{"formula": "clean RuAl(110) surface", "case": "Ru atom (in O3Ru; bonded to 3 O, and to 2 Ru of the surface) of reacted RuO4 (split into O2Ru (on Al and Ru) and 2 × O (on Al and Ru)), coverage = 1.00/nm2", "xc": "r2SCAN ΔSCF on r2SCAN+rVV10 geometries", "remark": "not checked against measurements; other products may be lower; less sure for a transition metal in a compound", "Ru 3d5/2 binding energy shift relative to Ru bonded to 4 O in gas-phase RuO₄, with the work function of the adsorbate-free surface added [eV]": -9.96, "initial-state contribution to ΔCEBE(Ru 3d5/2) w.r.t. Ru bonded to 4 O in an isolated RuO₄ molecule, with the work function φ of the adsorbate-free slab added [eV]": -5.72, "core-hole screening part of ΔEB(Ru 3d5/2) relative to Ru coordinated by 4 O in RuO₄(g), with the adsorbate-free work function Φ added [eV]": -4.24}